Calculated properties

## Br-for-S substitution in a freestanding 2H-phase WS₂ monolayer
HSE results
remark: not checked against measurements
formation energy when neutral (from solid Br and α-S): 2.28 eV

## B-for-Se substitution in a freestanding 2H-phase MoSe₂ monolayer
r2SCAN+rVV10 results
remark: a lower bound, as the guest's own compounds aren't counted; not checked against measurements
formation energy when neutral (Mo-rich, with B from α-B): 2.42 eV
formation energy when neutral (Se-rich, with B from α-B): 3.44 eV

## free-standing hexagonal BN monolayer with one N atom replaced by Ga
rev-vdW-DF2 results
remark: depends on the cell's size; not checked against measurements
formation energy when neutral (from solid Ga and N2 gas): 8.32 eV

## Ta_Mo + H adatom pair in a suspended 2H-MoS₂ monolayer
HSE results
remark: the same atoms are lower as another defect; not checked against measurements
formation energy when neutral (from bcc Ta, H2 gas and bcc Mo): -0.32 eV